Formula & Space group & Case & Method & Result \\
\hline
Ca$_2$Au$_4$GaGe$_3$ & P-4m2, tetragonal & - & MS-B86bl & calculated band gap 0.00 eV \\
nitrogen (N) & R-3c, rhombohedral & [1-100]–[11-20] shear strain: +3.6% & rev-vdW-DF2 & energy relative to the unstrained cell 0.136 meV/atom; shear stress 0.053 GPa \\
Nb2VC & P63/mmc & - & r2SCAN & calculated band gap 0.00 eV \\
SiGe8C7 & P3m1 & - & GFN1-xTB (tight binding) & density of states within about 0.4 eV of the Fermi level 0.291 states/eV per atom \\
Mg$_3$In$_2$O$_6$ & R3m, rhombohedral & - & PBEsol & volume 12.8 Å³/atom \\
Rb$_3$SbO$_4$ & Imm2, orthorhombic & - & HLE16 & electron effective mass 0.78 m_e \\
FeAu$_2$In & Pmmm, orthorhombic & [100] axis strained by +3%, remaining dimensions unchanged & PBEsol+DMFT & largest lasting moment of a d shell in the paramagnet 2.515 μB; largest instantaneous moment of a d shell 2.690 μB \\
Rb$_2$TiWN$_4$ & I-4, tetragonal & - & r2SCAN & hole mass (harmonic mean over directions) 0.706 m_e \\